PtNiNb2 (#10), +1.5% biaxial strain in the (001) plane, other dimensions held by LDA -> near-Fermi-level density of states (DOS, window half-width ≈ 0.2 eV) 1.013 states/eV per atom
PdMnSeS3 (#8) by rev-vdW-DF2 -> maximum atom-resolved spin moment 2.642 μ_B